Calculated properties

AgAuCaSc (space group F-43m) by DFT (r2SCAN) → closest Ca–Au contact distance 3.03 angstrom, closest Sc–Ag contact distance 3.03 angstrom
Ga₂HfMo (space group Pnma) by DFT (r2SCAN) → Bader partial charge averaged over Hf sites 1.44 e, Bader partial charge averaged over Mo sites -0.16 e, Bader partial charge averaged over Ga sites -0.64 e